Computed values

Mo2TaNbAs6 (space group Cm, monoclinic), under 3 GPa by HISS => density of states within about 0.2 eV of the Fermi level 0.307 states/eV per atom
Nb4Mo3Ni2 (space group P-3m1, trigonal) by HSE => density of states within about 0.2 eV of the Fermi level 0.649 states/eV per atom
PdCo2Sn4 (space group C2/m, monoclinic), under biaxial strain of +1.6% in the (100) plane by HISS => density of states within about 0.2 eV of the Fermi level 0.344 states/eV per atom, energy relative to the unstrained cell 6.296 meV/atom, mean in-plane stress, positive in tension 3.473 GPa
AgCu5 (space group P-3m1, trigonal) by LDA => density of states within about 0.2 eV of the Fermi level 0.297 states/eV per atom
NbMo5 (space group Cmmm, orthorhombic) by AM05 => density of states within about 0.2 eV of the Fermi level 0.535 states/eV per atom
SrCo2O3 (space group Cmmm, orthorhombic) by r²SCAN (remark: doubtful) => density of states within about 0.2 eV of the Fermi level 0.426 states/eV per atom, spin polarisation near the Fermi level -45.51 %, largest spin moment on one atom 1.293 μB
Ti5Al2C3 MAX phase, under biaxial strain of +2% in the (11-20) plane by MS-PBEl => density of states within about 0.2 eV of the Fermi level 0.331 states/eV per atom
Ag2Cu3In5 (space group P3m1), on the lattice of Ni2Cu3In5 by MGGAC (remark: doubtful) => density of states within about 0.2 eV of the Fermi level 0.313 states/eV per atom
Fe3Co3Pd2 (space group P4mm, tetragonal) by TM => density of states within about 0.2 eV of the Fermi level 0.568 states/eV per atom, spin polarisation near the Fermi level -48.06 %, largest spin moment on one atom 2.923 μB
Mn5RuFe4 (space group P4/mmm) by r²SCAN (remark: doubtful) => density of states within about 0.2 eV of the Fermi level 1.178 states/eV per atom, spin polarisation near the Fermi level -8.65 %, largest spin moment on one atom 3.071 μB
Ge6SiC (space group P3m1, trigonal) by N12 => density of states within about 0.2 eV of the Fermi level 0.083 states/eV per atom
Ir3Ga (space group Fm-3m, cubic) by LDA => density of states within about 0.2 eV of the Fermi level 1.950 states/eV per atom, mean Fermi velocity 1.864 10⁵ m/s, largest spin moment on one atom 0.000 μB